Calculated properties

Formula, Case, Method, Remark, Result
gallium on the hafnium site near the interface of a-HfO₂ on a-In₃GaZn₂O₈, "5.8 Å from interface 1 in a-HfO₂, coordinated by 6 O", HSE06, one site in one model; a metastable level; involves a charge at which the stack's own anions bond to each other; this method missed its lab check, transition level above valence band of amorphous In3GaZn2O8 (+1/0) 1.43 eV; transition level below conduction band of amorphous In3GaZn2O8 (+1/0) 0.84 eV; transition level above valence band of amorphous HfO2 (+1/0) 1.90 eV; transition level below conduction band of amorphous HfO2 (+1/0) 3.66 eV
interstitial O near the a-Al₂O₃/a-In₃GaZn₂O₈ interface, "3.4 Å from interface 2 inside amorphous In₃GaZn₂O₈, coordinated by 1 In + 1 O + 1 Zn in the 0 charge state and by 1 In + 2 Zn in the -2 state", r²SCAN, one site in one model; the glass itself may hold the carrier; the defect moves or rebonds away from this site; not converged with the cell's size; its depth differs with its charge; the same calculation in HSE06 missed its lab check, transition level above valence band of amorphous In3GaZn2O8 (0/-2) 0.50 eV